Computed values

VTaC2 [P-6m2] by DFT (PBEsol) → near-Fermi-level density of states (DOS, window half-width ≈ 0.2 eV) 0.555 states/eV per atom, Fermi velocity averaged over the Fermi surface 4.568 10⁵ m/s
beta-Si3N4, +1% strain applied along the [0001] axis by DFT (PBEsol) → energy difference ΔE with respect to the unstrained lattice 1.514 meV per atom, tension-positive uniaxial stress 4.784 GPa
NiRu11 [P-6m2] by PET-OMat-S (machine-learned potential) → bulk elastic modulus 283 GPa
KLaZr2O6 [Fm-3m] by mBJ (remark: doubtful) → direction-averaged hole mass m_h (harmonic mean) 1.639 m_0
TeSe [P1], P1-ordered, unlike-pair fraction 67% by DFT (PBE) (remark: doubtful: it includes the strain energy of another functional's geometry) → E_form 0.02 eV atom⁻¹
trigonal Se [P3221], -2.4% biaxial strain in the (0001) plane by DFT (LDA) → energy difference ΔE with respect to the unstrained lattice 5.353 meV per atom, average in-plane stress (σ_xx + σ_yy)/2 (tensile > 0) -1.296 GPa
zinc-blende SiGe [F-43m] by DFT (PBEsol) → bulk elastic modulus 83 GPa
NbTaP2 [P-6m2] by optB88-vdW → E_form -0.95 eV atom⁻¹
Mg2PbBiBr3 [P4/mmm] by PBE+D3 (remark: doubtful: it includes the strain energy of another functional's geometry) → E_form -0.88 eV atom⁻¹
BiY3O4Se2 [Amm2], (010) plane strained biaxially by +1% by DFT (PBEsol) → energy difference ΔE with respect to the unstrained lattice 1.704 meV per atom, average in-plane stress (σ_xx + σ_yy)/2 (tensile > 0) 1.704 GPa
CoRu2Hf3As3 [Amm2], (001) plane strained biaxially by +0.75% by DFT (PBE) → volume 16.0 Å³ per atom
Zn3Cd [Pmm2], -0.8% strain applied along the [010] axis by MACE-MPA-0 (machine-learned potential) → energy difference ΔE with respect to the unstrained lattice 0.113 meV per atom, tension-positive uniaxial stress -0.275 GPa
cubic TiBaO3 [Pm-3m], relaxed from Pmmm by GW (G0W0@LDA) → calculated band gap 3.09 eV [expt.: band gap 3.41 eV (thermal gap from high-temperature equilibrium conductivity (above 600 C), conductivity minimum vs PO2)]
SnSi3Ge4 [Amm2] by DFT (PBEsol) → largest Ge–ligand distance in the first coordination shell 2.579 Å
SnLiN [P63mc] by HSE06@PBE → calculated minimum direct band gap 2.324 eV
Ga2PAs [Cm], (100) plane strained biaxially by -1% by DFT (PBEsol) (remark: doubtful) → effective mass of electrons 0.08 m_0